First-principles data

When the (100) surface of CoP (Pnma) (10.0 Å film) is calculated with PBEsol, the mean nearest-neighbour (NN) spacing is 2.173 Å, the slab thickness d between the centres of the outermost atoms is 9.257 Å and the shortest interatomic distance is 2.135 Å. When a thin film exposing the (001) face of In (thickness of about 14 Å, with substitution of the outermost In by Al) is calculated with PBE, the mean nearest-neighbour (NN) spacing is 3.198 Å, the geometric thickness (center to center of the outermost atoms) is 10.97 Å and the substituent–host NN distance in the slab is 3.104 Å. We ran PBEsol on a (100)-oriented surface of MgGeO3 (C2/m, monoclinic) (18.5-Å-thick slab) and found that its mean nearest-neighbour (NN) spacing is 1.810 Å, its slab thickness d between the centres of the outermost atoms is 18.37 Å and its shortest interatomic distance is 1.718 Å. We ran PBE on the (11-20) surface of w-BN (P63mc) (3.8 Å film) and found that its mean nearest-neighbour (NN) spacing is 1.461 Å, its slab thickness d between the centres of the outermost atoms is 2.531 Å and its shortest interatomic distance is 1.417 Å. We ran PBEsol on a (10-10)-oriented surface of stage-1 LiC6 (3.7-Å-thick slab) and found that its mean nearest-neighbour (NN) spacing is 1.465 Å, its slab thickness d between the centres of the outermost atoms is 2.353 Å and its shortest interatomic distance is 1.289 Å. We ran PBEsol on a (001)-oriented surface of Pt2Mo-type Ni2V (Immm, orthorhombic) (18.8-Å-thick slab) and found that its mean nearest-neighbour (NN) spacing is 2.482 Å, its slab thickness d between the centres of the outermost atoms is 17.44 Å and its shortest interatomic distance is 2.475 Å. We ran PBEsol on a (11-20)-oriented surface of ordered Sc0.5Ga0.5N (P3m1, trigonal) (6.7-Å-thick slab) and found that its mean nearest-neighbour (NN) spacing is 1.928 Å, its slab thickness d between the centres of the outermost atoms is 5.238 Å and its shortest interatomic distance is 1.860 Å. We ran PBEsol on a thin film exposing the (001) face of TiSi (thickness of about 10 Å, with substitution of the outermost Si by Cu) and found that its mean nearest-neighbour (NN) spacing is 2.439 Å, its geometric thickness (center to center of the outermost atoms) is 8.897 Å and its substituent–host NN distance in the slab is 2.323 Å. We ran PBE+D3(BJ) on a sheet of 2H-SnS2 (P-3m1) (4 layers) and found that its mean nearest-neighbour (NN) spacing is 2.580 Å, its geometric thickness (center to center of the outermost atoms) is 20.43 Å and its average interlayer spacing is 5.823 Å. We ran r2SCAN+D3(BJ) on a 2D sheet of α-PtO2 (P-3m1, trigonal) (2-layer stack) and found that its mean nearest-neighbour (NN) spacing is 2.034 Å, its geometric thickness (center to center of the outermost atoms) is 6.036 Å and its average interlayer spacing is 4.151 Å. When the (11-20) surface of LuScO3 (P3m1) (3.4 Å film) is calculated with LDA, the mean nearest-neighbour (NN) spacing is 1.980 Å, the slab thickness d between the centres of the outermost atoms is 2.086 Å and the shortest interatomic distance is 1.919 Å. When a (010)-oriented surface of Al2ZnNiZr2 (C2/m, monoclinic) (3.8-Å-thick slab) is calculated with PBEsol, the mean nearest-neighbour (NN) spacing is 2.575 Å, the slab thickness d between the centres of the outermost atoms is 2.787 Å and the shortest interatomic distance is 2.391 Å. When a (001)-oriented surface of rocksalt TlBr (Fm-3m, cubic) (6.8-Å-thick slab) is calculated with PBE, the mean nearest-neighbour (NN) spacing is 3.128 Å, the slab thickness d between the centres of the outermost atoms is 3.291 Å and the shortest interatomic distance is 3.128 Å. We ran PBEsol on the (11-20) surface of LaAuGe (P63mc) (6.7 Å film) and found that its mean nearest-neighbour (NN) spacing is 2.776 Å, its slab thickness d between the centres of the outermost atoms is 4.844 Å and its shortest interatomic distance is 2.622 Å. We ran PBE on a (11-20)-oriented surface of Ti2NP (R-3m, rhombohedral) (4.8-Å-thick slab) and found that its mean nearest-neighbour (NN) spacing is 2.192 Å, its slab thickness d between the centres of the outermost atoms is 3.900 Å and its shortest interatomic distance is 2.053 Å. When a (10-10)-oriented surface of MnCdTe2 (P-3m1, trigonal) (7.3-Å-thick slab) is calculated with PBE (remark: not the ground state), the mean nearest-neighbour (NN) spacing is 2.861 Å, the slab thickness d between the centres of the outermost atoms is 6.101 Å and the shortest interatomic distance is 2.836 Å. When a (110)-oriented surface of Se (Pbam, orthorhombic) (18.1-Å-thick slab) is calculated with PBEsol (remark: doubtful: differences from other cells or methods may come from unequal k-meshes, smearings or other settings), the mean nearest-neighbour (NN) spacing is 2.413 Å, the slab thickness d between the centres of the outermost atoms is 17.16 Å and the shortest interatomic distance is 2.381 Å. We ran PBEsol on a (11-20)-oriented surface of ferroelectric TaLiO3 (R3c, rhombohedral) (10.3-Å-thick slab) and found that its mean nearest-neighbour (NN) spacing is 1.897 Å, its slab thickness d between the centres of the outermost atoms is 9.679 Å and its shortest interatomic distance is 1.794 Å. When a (100)-oriented surface of Ta3B2 (P4/mbm, tetragonal) (12.4-Å-thick slab) is calculated with PBE, the mean nearest-neighbour (NN) spacing is 2.188 Å, the slab thickness d between the centres of the outermost atoms is 11.18 Å and the shortest interatomic distance is 1.787 Å. We ran PBE on the (110) surface of MgTe (F-43m) (6.9 Å film) and found that its mean nearest-neighbour (NN) spacing is 2.761 Å, its slab thickness d between the centres of the outermost atoms is 4.913 Å and its shortest interatomic distance is 2.742 Å. We ran PBEsol on a 2D sheet of Si2Ge2H (F substitution at the outermost H sites) and found that its mean nearest-neighbour (NN) spacing is 2.097 Å, its geometric thickness (center to center of the outermost atoms) is 13.81 Å and its substituent–host NN distance in the slab is 1.619 Å. We ran PBEsol on a 2D sheet of ordered MnPSe0.5S2.5 (remark: not the ground state) and found that its mean nearest-neighbour (NN) spacing is 2.157 Å, its geometric thickness (center to center of the outermost atoms) is 3.346 Å, its b is 10.38 Å, its average distance between each Se atom and its closest neighbour is 2.195 Å and its average distance between each S atom and its closest neighbour is 2.043 Å. We ran PBE on a (11-20)-oriented surface of Al2NP (P3m1, trigonal) (8.7-Å-thick slab) and found that its mean nearest-neighbour (NN) spacing is 1.987 Å, its slab thickness d between the centres of the outermost atoms is 8.069 Å and its shortest interatomic distance is 1.812 Å. We ran PBE on a (010)-oriented surface of ordered Ga0.6Al0.4As0.8Sb0.2 (Imm2, orthorhombic) (4.1-Å-thick slab) and found that its mean nearest-neighbour (NN) spacing is 2.446 Å, its slab thickness d between the centres of the outermost atoms is 2.963 Å and its shortest interatomic distance is 2.407 Å.